Simulation summary

When Mo(CO)6 adsorbed on a full inhibitor layer of acetylacetone (enol) (bound by Hacac + NH2* → C5H7O2* + NH3; 3.4 per nm²), less one molecule per cell, on amorphous Si₃N₄ with surface densities of 4.3 NH₂ and 4.3 NH per nm² (A = 1.16 nm² per cell) is calculated with transition-state theory on optB88-vdW//r²SCAN+rVV10 (remark: not checked against measurements; one patch of a glass that a learned potential made; the slab has a lower form; with estimated vibrations), the activation energy of non-dissociative desorption at 250 °C (Arrhenius) is 0.77 eV, the lg(k_des/s⁻¹), molecular desorption, T = 150 °C is 7.2, the lg(k_des/s⁻¹), molecular desorption, T = 250 °C is 9.0 and the lg(k_des/s⁻¹), molecular desorption, T = 350 °C is 10.2.

When an O atom (bonded to 3 In and 1 Zn; 2.53 Å from the defect) at interstitial H (charge -1; as a hydroxyl; nearest metals In at 2.2 Å, Zn at 2.4 Å, Zn at 2.5 Å, In at 2.5 Å and In at 2.9 Å) in amorphous InGaZnO_x (In/Ga/Zn molar ratio 5/1/6) is calculated with LAK on r²SCAN geometries (remark: such values missed their lab check; a learned potential made the glass; metals trap two of the electrons, and in HSE06 such forms are almost never as stable as charge +1; includes a lasting rearrangement of the glass), the NQCC C_Q for ¹⁷O is 2.48 MHz.

We ran harmonic transition-state theory on r²SCAN+rVV10//rev-vdW-DF2 on the reaction of adsorbed RuF₅ with adsorbed SiCl₃ to form adsorbed RuF₄ and SiCl₃F on CsCl-type RuSi(110) with mixed Ru/Si termination (remark: the same calculation in rev-vdW-DF2 missed its lab check on barriers; only an estimate, as no saddle converged; further bonds break past the saddle) and found that its base-10 logarithm of the per-site forward rate constant in s⁻¹ at 200 °C and unit coverages is -2.2, its base-10 logarithm of the per-site forward rate constant in s⁻¹ at 300 °C and unit coverages is -0.1, its base-10 logarithm of the per-site forward rate constant in s⁻¹ at 400 °C and unit coverages is 1.4 and its log10 of the reverse rate coefficient in s⁻¹ per surface site at 300 °C, for unit coverages of the reacting species is 4.7.

When Hf₀.₅Zr₀.₅O₂ with the monoclinic P21/c structure, Pb acceptors on 3.12% of the cation sublattice, O-site vacancies (1.56%) providing charge compensation (zero stress, one Zr₁₆Hf₁₅PbO₆₃ special quasirandom structure (SQS)) is calculated with hybrid DFT (HSE06), the average low-frequency dielectric constant at constant strain is 18.7, the lowest principal static dielectric constant at constant strain is 16.0, the middle principal static relative permittivity at fixed strain is 19.6 and the maximum principal static dielectric constant, strain-clamped is 20.6.